DFT results

formula	symmetry	method	formation energy from the elements [eV/atom]
MnCo4Al2Cd	Pmmm	DFT-r2SCAN	-0.14
magnesium zinc tungsten oxide (MgZn3W4O16)	C2, #5	DFT-r2SCAN	-2.28